With PBEsol, we obtain for a neutral vacant S site in Sc<sub>2</sub>MnS<sub>4</sub> (Fd-3m) (28-atom supercell, elemental reference states) (remark: not the ground state; doubtful: the cell isn't fully relaxed) a formation energy of 3.73 eV. Calculations on a neutral vacant Ge site (site 6 of 6) in Ge<sub>6</sub>SiC (P1) (32-atom supercell) with r2SCAN yield a density of states within about 0.4 eV of the Fermi level of 0.213 states/eV per atom.